Task: estimate the r2SCAN result for the (001) surface of orthorhombic MnFeGa [Pnma].
Answer: work function φ 4.17 eV

Task: estimate the r²SCAN+rVV10 result for the (130) surface of orthorhombic Zr$_3$RhO [Cmcm].
Answer: work function φ 3.86 eV

Task: estimate the r2SCAN result for the (10$\bar{1}$0) surface of C40 TaSi$_2$ [P6$_4$22].
Answer: work function φ 4.02 eV
As measured, TaSi2 (P6222) has a work function of 4.71 eV (298 K).

Q: What does r²SCAN+rVV10 give for the (311) surface of fcc Pr [Fm$\bar{3}$m]?
A: The work function φ is 3.00 eV.
As measured, Pr (P63/mmc) has a work function of 2.7 eV (value at 0 K).

Q: What does r²SCAN+rVV10 give for the (12$\bar{3}$0) surface of hexagonal Co$_4$Ni$_3$ [P6$_3$/m]?
A: The work function φ is 4.86 eV.

Q: What does r2SCAN give for the (20$\bar{1}$) surface of monoclinic Zr$_2$FeNi$_6$ [C2/m]?
A: The work function φ is 4.13 eV.

Q: What does r²SCAN+rVV10 give for the (31$\bar{1}$) surface of monoclinic Rh$_2$In$_5$ [C2/m]?
A: The work function φ is 4.30 eV.

Task: estimate the r2SCAN result for the (10-14) surface of YMg2Au3 [P-3m1].
Answer: work function φ 3.67 eV

Q: What does r2SCAN give for the (10-11) surface of Ba3O2Cl [P-3m1]?
A: The work function φ is 2.59 eV.

Task: estimate the r2SCAN result for the (001) surface of monoclinic Y$_2$Tc$_2$C$_3$ [C2/m].
Answer: work function φ 4.36 eV

Q: What does r2SCAN give for the (10$\bar{1}$) surface of monoclinic Ni$_3$RuSi$_2$ [P2$_1$/m] (spin polarisation off)?
A: The work function φ is 4.81 eV.

Q: What does r2SCAN give for the (10$\bar{1}$2) surface of hexagonal Ti$_3$GeN$_2$ [P6$_3$/mmc]?
A: The work function φ is 3.52 eV.